the acac-release step SiHOC(CH<sub>3</sub>)(CHC(CH<sub>3</sub>)(O))* ⟶ acac* + SiH* at the Ru(10-15) surface (acac: acetylacetonate) was studied in optB88-vdW//rev-vdW-DF2 (remark: the same calculation in rev-vdW-DF2 missed its lab check; a bond is so stretched that an adsorbate may be little more than its pieces; the saddle has no imaginary mode on a rigid slab; a lower path, on which other bonds change too, may exist; the barrier may be far too high, as the path may not begin at the reactant's lowest pose; the saddle is mainly another motion than the bond's breaking), where its reaction barrier measured from the adsorbed reactant equals 1.13 eV. A substitutional cadmium atom (Cd<sub>Si</sub>) in silicon (Q = -1, S = 1/2, point group ~Cs) was studied in PBEsol on HSE06 geometries (remark: sensitive to the k-mesh), where its combined contribution of all cadmium atoms to the net spin magnetisation equals 0.10 electrons and its combined contribution of all silicon atoms to the net spin magnetisation equals 0.90 electrons.